DFT results

When In4GaYN6 (space group P3, #143) is calculated with PBEsol, the electron effective mass m* is 0.11 mₑ. We ran PBEsol on cubic perovskite strontium titanate and found that its electron effective mass m* is 0.54 mₑ. Experimentally, it has an electron mass of 1.3 m_e (density-of-states, degenerate n-type, Schottky barrier tunnelling). When Mo3S2Se4 (space group Cm) is calculated with rev-vdW-DF2 (remark: doubtful), the electron effective mass m* is 0.62 mₑ. When WMoO4 (space group Amm2, #38) is calculated with r²SCAN (remark: doubtful), the electron effective mass m* is 0.63 mₑ.